[HISS] Ti5Pt3 [Cmmm], neutral Pt vacancy (next to 4 Pt and 8 Ti), 32-atom cell: D(E) averaged from about 0.4 eV below to about 0.4 eV above EF = 0.730 states/eV per atom
[PBEsol] MgMnTe₂ [P4̄m2] (remark: not the ground state): magnetic moment per atom = 1.25 μ_B/atom
[PBEsol+DMFT] Sr₆NbO₈ [Fm3̄m], neutral O vacancy (V_O) (6-fold site), 30-atom host supercell: largest paramagnetic-state d-shell local moment at long times = 0.858 μB, maximum equal-time d-shell moment = 1.470 μB
[r2SCAN] Ge₂BiSbSe₅ [Cm], neutral Bi-on-Sb antisite defect (Bi_Sb), 36-site supercell, all Δμ = 0 relative to the elemental phases: ΔEf = -0.36 eV
[LDA] K₃SiTe₃ [C2/m]: calculated widest band gap in the vicinity of the Fermi level = 1.604 eV, calculated HOMO-LUMO energy gap ΔEHL = 1.604 eV
[PET-OMat-S (machine-learned potential)] IrPt4Pd3 [I4/mmm]: elastic tensor component C44 = 85.52 GPa, Voigt-Reuss-Hill Poisson ratio ν_VRH = 0.360, isotropic aggregate VP = 4.196 km/s, polycrystalline shear wave velocity = 1.962 km/s, θD from the mean sound velocity = 264.9 K
[r²SCAN+SOC] La3NPSb [P21/m], (001) surface, 9.2 Å film: calculated minimum direct energy gap = 0.323 eV
[HSE06] Ga₄Al₂AsSb₅ [C2]: formation energy from the elements = -0.29 eV per atom
[rVV10] TaSn₃S₂Se₆ [P3m1], neutral Se-on-Sn antisite defect (Se_Sn) (site 3 of 3), 48-site supercell, all Δμ = 0 relative to the elemental phases: ΔEf = 1.63 eV
[PET-OMat-S (machine-learned potential)] Nb₂Mo₃ [C2/m], (100)-oriented surface, film 12.9 angstroms in thickness: surface energy = 2.53 J m-2
[r²SCANh] In2Ga2TeSe2S [Pm] (remark: doubtful: it includes the strain energy of another functional's geometry): alloy formation enthalpy from the Pm parent compounds In₄TeSe₂S and Ga₄TeSe₂S = 24.16 meV atom⁻¹
[PBEsol] HfCrP, (001)-cut slab, about 8 Å thick, with iron in place of the outermost hafnium (remark: doubtful): magnetic moment per atom = 0.60 μ_B/atom